* ScPdGa, (001)-oriented slab, about 8 Å thick, with In for the outermost Ga: r2SCAN density of states within about 0.2 eV of the Fermi level 0.767 states/eV per atom
* VFe$_4$Pt$_5$ (110) surface (P4/mmm, no. 123), 7.6 Å film: optB88-vdW (remark: doubtful) density of states within about 0.2 eV of the Fermi level 1.173 states/eV per atom, spin polarisation near the Fermi level -41.00 %, largest spin moment on one atom 3.208 μB
* RuNi5 (Pmmn), (010) surface, 7.5 Å film: PBEsol density of states within about 0.2 eV of the Fermi level 1.792 states/eV per atom, spin polarisation near the Fermi level -7.85 %, largest spin moment on one atom 0.296 μB
* SrMg$_4$ (100) surface (I4/m, no. 87), 10.8 Å film: vdW-DF-cx (remark: doubtful: the cells may differ in a second way, such as a distortion that only some of them made, so their differences needn't come from the stated change) density of states within about 0.2 eV of the Fermi level 0.619 states/eV per atom
* NiAl5 (P-3m1): mBEEF density of states within about 0.2 eV of the Fermi level 0.370 states/eV per atom
* B19 TiPd (Pmma), (100) surface, 6.8 Å film: r2SCAN (remark: doubtful) density of states within about 0.2 eV of the Fermi level 1.380 states/eV per atom
* Mg$_3$Zn$_2$In (P4/mmm, no. 123): PBEsol+D3(BJ) density of states within about 0.2 eV of the Fermi level 0.339 states/eV per atom
* ScNiP (100) surface (Pnma, no. 62), 12.5 Å film: PBEsol density of states within about 0.2 eV of the Fermi level 0.485 states/eV per atom